Hf-Zn-Ga compound HfZnGa₂ [P4/mmm], in the unit cell of TiZnGa₂ by r2SCAN meta-GGA -> e-ph resistivity at 300 K (I ∥ ab) 5.805 μΩ cm, phonon contribution to the c-axis resistivity at 300 K 5.132 μΩ cm, electron-phonon coupling constant λ 0.196, electron mean free path λ (300 K) 24.51 nm
CuO (copper oxide) [P4₂/mmc] by r2SCAN meta-GGA -> e-ph resistivity at 300 K (I ∥ ab) 47.77 μΩ cm, phonon contribution to the c-axis resistivity at 300 K 23.99 μΩ cm, electron-phonon coupling constant λ 0.464, electron mean free path λ (300 K) 3.506 nm
Sc₂PSe [P4/mmm], in the unit cell of Sc₂AsSe by r2SCAN meta-GGA -> e-ph resistivity at 300 K (I ∥ ab) 22.41 μΩ cm, phonon contribution to the c-axis resistivity at 300 K 21.95 μΩ cm, electron-phonon coupling constant λ 0.335, electron mean free path λ (300 K) 6.987 nm
Ti-In compound Ti₃In [I4/mmm] by r2SCAN meta-GGA -> e-ph resistivity at 300 K (I ∥ ab) 28.91 μΩ cm, phonon contribution to the c-axis resistivity at 300 K 91.64 μΩ cm, electron-phonon coupling constant λ 0.348, electron mean free path λ (300 K) 4.471 nm
TiNbC (titanium niobium carbide) [I4₁md], in the unit cell of TiVC by GGA-PBEsol -> e-ph resistivity at 300 K (I ∥ ab) 24.55 μΩ cm, phonon contribution to the c-axis resistivity at 300 K 58.72 μΩ cm, electron-phonon coupling constant λ 0.423, electron mean free path λ (300 K) 4.273 nm
ZrNb₅N₆ (zirconium niobium nitride) [R32] by GGA-PBEsol -> e-ph resistivity at 300 K (I ∥ ab) 21.58 μΩ cm, phonon contribution to the c-axis resistivity at 300 K 30.24 μΩ cm, electron-phonon coupling constant λ 0.187, electron mean free path λ (300 K) 9.412 nm
LaLuPS [R3m] by r2SCAN meta-GGA -> e-ph resistivity at 300 K (I ∥ ab) 16.92 μΩ cm, phonon contribution to the c-axis resistivity at 300 K 16.59 μΩ cm, electron-phonon coupling constant λ 0.281, electron mean free path λ (300 K) 10.55 nm
ZrTaB₄ (zirconium tantalum boride) [P6/mmm], 1:1 superlattice by GGA-PBEsol -> e-ph resistivity at 300 K (I ∥ ab) 5.348 μΩ cm, phonon contribution to the c-axis resistivity at 300 K 6.586 μΩ cm, electron-phonon coupling constant λ 0.351, electron mean free path λ (300 K) 16.53 nm
Y-Pd-Al compound YPd₂Al [R3̄m] by r2SCAN meta-GGA -> e-ph resistivity at 300 K (I ∥ ab) 9.953 μΩ cm, phonon contribution to the c-axis resistivity at 300 K 25.54 μΩ cm, electron-phonon coupling constant λ 0.408, electron mean free path λ (300 K) 8.298 nm
PtPdNi₂Si₂ (platinum palladium nickel silicide) [P4mm], [001] axis strained uniaxially by -0.8% by r2SCAN meta-GGA -> e-ph resistivity at 300 K (I ∥ ab) 9.920 μΩ cm, phonon contribution to the c-axis resistivity at 300 K 12.35 μΩ cm, electron-phonon coupling constant λ 0.124, electron mean free path λ (300 K) 26.41 nm
Sc-Ir-Al compound ScIr₂Al₃ [P6/mmm], in the unit cell of YIr₂Al₃ by r2SCAN meta-GGA -> e-ph resistivity at 300 K (I ∥ ab) 59.34 μΩ cm, phonon contribution to the c-axis resistivity at 300 K 15.56 μΩ cm, electron-phonon coupling constant λ 0.893, electron mean free path λ (300 K) 4.952 nm
NbHfSi₂As₂ [P4mm] by r2SCAN meta-GGA -> e-ph resistivity at 300 K (I ∥ ab) 17.77 μΩ cm, phonon contribution to the c-axis resistivity at 300 K 77.23 μΩ cm, electron-phonon coupling constant λ 0.355, electron mean free path λ (300 K) 10.20 nm
Ag-Cu-Al compound AgCuAl₂ [I4/mmm], in the unit cell of AgCuZn₂ by r2SCAN meta-GGA -> e-ph resistivity at 300 K (I ∥ ab) 9.031 μΩ cm, phonon contribution to the c-axis resistivity at 300 K 8.243 μΩ cm, electron-phonon coupling constant λ 0.436, electron mean free path λ (300 K) 10.81 nm
CuInSn [P63mc], on the lattice of AuInSn by r2SCAN meta-GGA -> e-ph resistivity at 300 K (I ∥ ab) 30.24 μΩ cm, phonon contribution to the c-axis resistivity at 300 K 40.68 μΩ cm, electron-phonon coupling constant λ 1.315, electron mean free path λ (300 K) 3.502 nm
Hf₄AsC₂S [P6̄m2], in the unit cell of Hf₄AuC₂S by GGA-PBEsol -> e-ph resistivity at 300 K (I ∥ ab) 24.67 μΩ cm, phonon contribution to the c-axis resistivity at 300 K 49.17 μΩ cm, electron-phonon coupling constant λ 0.388, electron mean free path λ (300 K) 8.292 nm
Ni₃Ru₃Ge₂Si [P6̄2m] by GGA-PBEsol (remark: doubtful) -> e-ph resistivity at 300 K (I ∥ ab) 84.55 μΩ cm, phonon contribution to the c-axis resistivity at 300 K 72.28 μΩ cm, electron-phonon coupling constant λ 0.235, electron mean free path λ (300 K) 3.776 nm
Zr-Rh-Ga compound Zr₃RhGa₅ [P6̄2m] by r2SCAN meta-GGA -> e-ph resistivity at 300 K (I ∥ ab) 56.89 μΩ cm, phonon contribution to the c-axis resistivity at 300 K 40.79 μΩ cm, electron-phonon coupling constant λ 0.387, electron mean free path λ (300 K) 5.301 nm
Ag5Cu3 [P4/mmm] by r2SCAN meta-GGA -> e-ph resistivity at 300 K (I ∥ ab) 2.797 μΩ cm, phonon contribution to the c-axis resistivity at 300 K 2.749 μΩ cm, electron-phonon coupling constant λ 0.185, electron mean free path λ (300 K) 31.62 nm
ZrNiSb (zirconium nickel antimonide) [P6₃mc], in the unit cell of TiNiSb by GGA-PBEsol -> e-ph resistivity at 300 K (I ∥ ab) 139.7 μΩ cm, phonon contribution to the c-axis resistivity at 300 K 20.19 μΩ cm, electron-phonon coupling constant λ 0.278, electron mean free path λ (300 K) 5.982 nm
Sc-Pt-Ir compound Sc₄PtIr₃ [I4/mmm] by r2SCAN meta-GGA -> e-ph resistivity at 300 K (I ∥ ab) 12.74 μΩ cm, phonon contribution to the c-axis resistivity at 300 K 3.664 μΩ cm, electron-phonon coupling constant λ 0.169, electron mean free path λ (300 K) 21.49 nm
Nb₄C₂PS [P6̄m2] by r2SCAN meta-GGA -> e-ph resistivity at 300 K (I ∥ ab) 28.05 μΩ cm, phonon contribution to the c-axis resistivity at 300 K 52.72 μΩ cm, electron-phonon coupling constant λ 0.669, electron mean free path λ (300 K) 4.425 nm
Sc₃GaO (scandium gallium oxide) [P6₃/mmc] by GGA-PBEsol (remark: doubtful) -> e-ph resistivity at 300 K (I ∥ ab) 175.6 μΩ cm, phonon contribution to the c-axis resistivity at 300 K 72.93 μΩ cm, electron-phonon coupling constant λ 0.596, electron mean free path λ (300 K) 2.200 nm
TiTaC (titanium tantalum carbide) [I4₁md] by r2SCAN meta-GGA -> e-ph resistivity at 300 K (I ∥ ab) 29.55 μΩ cm, phonon contribution to the c-axis resistivity at 300 K 31.11 μΩ cm, electron-phonon coupling constant λ 0.405, electron mean free path λ (300 K) 4.566 nm
RuPt3 [P4/mmm] by r2SCAN meta-GGA -> e-ph resistivity at 300 K (I ∥ ab) 9.615 μΩ cm, phonon contribution to the c-axis resistivity at 300 K 13.44 μΩ cm, electron-phonon coupling constant λ 0.404, electron mean free path λ (300 K) 6.111 nm
Zr5TiN6 [P-6m2] by r2SCAN meta-GGA -> e-ph resistivity at 300 K (I ∥ ab) 37.89 μΩ cm, phonon contribution to the c-axis resistivity at 300 K 11.70 μΩ cm, electron-phonon coupling constant λ 0.429, electron mean free path λ (300 K) 7.274 nm
ZrWNb₂N₄ (zirconium tungsten niobium nitride) [P3m1] by r2SCAN meta-GGA -> e-ph resistivity at 300 K (I ∥ ab) 88.41 μΩ cm, phonon contribution to the c-axis resistivity at 300 K 325.4 μΩ cm, electron-phonon coupling constant λ 1.587, electron mean free path λ (300 K) 2.346 nm
Hf-Mo compound Hf₄Mo [R3̄m] by r2SCAN meta-GGA -> e-ph resistivity at 300 K (I ∥ ab) 38.03 μΩ cm, phonon contribution to the c-axis resistivity at 300 K 36.55 μΩ cm, electron-phonon coupling constant λ 0.474, electron mean free path λ (300 K) 4.571 nm
Ca-Au compound Ca₂Au [I4/mmm], in the unit cell of Ca₂Rh by GGA-PBEsol -> e-ph resistivity at 300 K (I ∥ ab) 10.31 μΩ cm, phonon contribution to the c-axis resistivity at 300 K 9.400 μΩ cm, electron-phonon coupling constant λ 0.220, electron mean free path λ (300 K) 13.27 nm
HfNbC₂ (hafnium niobium carbide) [R3̄m] by r2SCAN meta-GGA -> e-ph resistivity at 300 K (I ∥ ab) 22.75 μΩ cm, phonon contribution to the c-axis resistivity at 300 K 20.05 μΩ cm, electron-phonon coupling constant λ 0.637, electron mean free path λ (300 K) 5.017 nm
Mg3Y3AuSi2 [P-62m] by GGA-PBEsol (remark: doubtful) -> e-ph resistivity at 300 K (I ∥ ab) 91.54 μΩ cm, phonon contribution to the c-axis resistivity at 300 K 25.27 μΩ cm, electron-phonon coupling constant λ 0.146, electron mean free path λ (300 K) 11.97 nm
Co-Au-In compound CoAuIn₃ [P3m1], at 3 gigapascals by GGA-PBEsol -> e-ph resistivity at 300 K (I ∥ ab) 8.498 μΩ cm, phonon contribution to the c-axis resistivity at 300 K 17.41 μΩ cm, electron-phonon coupling constant λ 0.145, electron mean free path λ (300 K) 19.10 nm
Nb4B2SnSb [P-6m2], on the lattice of Nb4B2SnAs by r2SCAN meta-GGA -> e-ph resistivity at 300 K (I ∥ ab) 21.22 μΩ cm, phonon contribution to the c-axis resistivity at 300 K 16.94 μΩ cm, electron-phonon coupling constant λ 0.212, electron mean free path λ (300 K) 13.40 nm